First-principles data

* α-cristobalite SiO2(101) with a single-silanol density of 4.9 nm⁻², band of the S-H stretch of SH bonded to Mo (one mode per cell) at the reacting site after the step O-MoCl4* + H2S → O-MoCl3(SH)* + HCl (earlier: MoCl5 binds at O-H and loses Cl as HCl), 1.6 nm² cell: rev-vdW-DF2 (remark: the product may have lower forms) d_avg of the bonds involved in the stretching mode 1.363 Å
* hydroxylated monoclinic HfO2(001) slab carrying 7.6 bridging OH groups per square nanometer, band of the O-H stretch of weakly hydrogen-bonded OH bonded to two Hf (one mode per cell) at the reacting site before the step O-H* + O-HfCl3* → (O)2HfCl2* + HCl (earlier: HfCl4 binds at O-H and loses Cl as HCl; one surface proton had also moved), 1.1 nm² cell: rev-vdW-DF2 d_avg of the bonds involved in the stretching mode 0.976 Å
* Si(001)-2×1 surface without adsorbates, band of the antisymmetric Si-C stretch of C bonded to four Si (mixed with the bend of SiH bonded to C and two Si; skeletal bend at C bonded to four Si; one mode per cell) at the reacting site after the step SiH2Cl2(g) → SiHCl2* + H* (at the two atoms of one dimer (bare Si and bare C)), 2.4 nm² cell: rev-vdW-DF2 (remark: the product may have lower forms) d_avg of the bonds involved in the stretching mode 1.972 Å